Computed values

TiCoNi2Ge2 [P4mm]
functional: LDA
theoretical E_gap: 0.0 eV

GeO₂ [P2₁/c, no. 14]
functional: HSE
theoretical E_gap: 5.0 eV
expt.: GeO2 (rutile, P42/mnm): band gap = 4.68 eV